DD-RSH-CAM gives a substitutional N dopant in trigonal tellurium a distance from the N atom to its nearest neighbour, Te (charge -1) of 1.99 Å and a displacement of the N atom from the lattice site (charge -1) of 0.65 Å.
harmonic transition-state theory on RPBE//rev-vdW-DF2 predicts that scission of surface-bound CH3NCH into surface-bound CH3N and CH on the Al/Ni termination of NiAl(110) has a log10 of the forward rate constant in s⁻¹ (200 °C) of 2.1, a log10 of the forward rate constant in s⁻¹ (300 °C) of 4.0, a log10 of the forward rate constant in s⁻¹ (400 °C) of 5.4 and a log10 of the backward rate constant in s⁻¹ (300 °C, per site at unit coverages) of 2.1.
HSE gives near-interface oxygen vacancy in a-HfO2/a-In3GaZn2O8 (3.9 Å into the amorphous In3GaZn2O8 from interface 2, at a site bonded to 4 In) (remark: one site in one model) a net spin moment (charge state +1) of 1 μB, a shortest distance across the vacancy, In-In (charge state +1) of 3.31 Å and a largest Hirshfeld spin of one atom, on In (charge state +1) of 0.23 μB.
LAK on r2SCAN geometries predicts that an O atom (bonded to 3 Ga; 2.88 Å from the defect) at an O vacancy holding two H (charge 0; as two H on metals; the missing O was bonded to 1 In and 2 Ga; nearest metals Ga at 1.9 Å, In at 2.4 Å, In at 3.1 Å, Ga at 3.3 Å and Ga at 3.4 Å) in amorphous In-Ga oxide (In:Ga = 1:2) (remark: such values missed their lab check; a learned potential made the glass; includes a lasting rearrangement of the glass) has a quadrupole coupling C_Q of ¹⁷O of 5.91 MHz.
r2SCAN+rVV10 predicts that an inhibitor layer of pentanenitrile (bound by BuCN → C5H8N* + ½ H2) on clean TiN(100) (1.78 nm² cell, 0.6 molecules per nm²) has a mean length of the C-Ti bonds to the surface of 2.41 Å, a mean length of the N-Ti bonds to the surface of 2.23 Å, a mean Bader charge of a molecule's largest adsorbed fragment of -0.72 e and a change in the cell's dipole moment from the uninhibited surface (positive if its positive end points outward) of -0.18 e Å.
PBE0-D3(BJ)//ωB97X-D3(BJ) gives the gas-phase ion-pair formation e⁻ + AlMeI → AlI⁺ + CH3⁻ + e⁻ (remark: not checked against measurements) a thermochemical threshold energy at 0 K of 10.33 eV.
a mean-field microkinetic model on rev-vdW-DF2 (worse than guessing on published processes) gives thermal ALD of Mo on Mo(110) from MoOCl4, then NH3, then H2 (doses: 10 Pa for 2 s then 100 Pa for 10 s then 100 Pa for 10 s, with 5 s purges) (remark: this model missed its lab check; saturation is unsure, as dense layers rebuild the surface; no growth of Mo, with solid MoCl2 favoured; that may be false, as this functional puts deposition too far uphill; not yet steady) a net Mo growth per cycle (100 °C) of 0.00 atoms/nm².
r²SCAN predicts that an O atom (bonded to 3 In; 3.16 Å from the defect) at an O vacancy (charge +2; the missing O was bonded to 1 In, 1 Ga and 2 Zn; nearest metals In at 2.3 Å, Zn at 2.4 Å, Zn at 2.5 Å, Ga at 3.1 Å and Zn at 3.2 Å) in amorphous In-Ga-Zn-O (In:Ga:Zn = 4:1:1) (remark: not checked against measurements; a learned potential made the glass; includes a lasting rearrangement of the glass; without the cell's charged background, about 0.2 eV higher per unit of positive charge; with the core hole its sign may differ) has an initial-state O 1s binding-energy shift (relative to its element's mean in the defect-free film) of -0.07 eV and an initial-state O 1s binding-energy shift (relative to the same atom without the defect) of 0.32 eV.